Simulation summary

| compound | symmetry | system | functional | remark | mean phonon-defect scattering rate from the force-constant change alone (2 THz) [ns⁻¹] | mean phonon-defect scattering rate from the force-constant change alone (3 THz) [ns⁻¹] | mean phonon-defect scattering rate from the force-constant change alone (4 THz) [ns⁻¹] | mean phonon-defect scattering rate from the force-constant change alone (6 THz) [ns⁻¹] | mean phonon-defect scattering rate from the force-constant change alone (8 THz) [ns⁻¹] | mean phonon-defect scattering rate from the force-constant change alone (12 THz) [ns⁻¹] |
|---|---|---|---|---|---|---|---|---|---|---|
| 4H-SiC | P63mc | B on C's site, 4H polytype, quasi-cubic (k) C site, charge -1, no free-carrier scattering, 1e20 defects/cm³ | PBEsol (partly with r²SCAN force constants) + T-matrix and Boltzmann transport | the same calculation in r2SCAN missed its lab check on dopants that give free carriers; the defect's scattering is probably a little low; the change in the bonds probably reaches beyond the atoms calculated | 0.016 | 0.079 | 0.26 | 1.8 | 15 | 19 |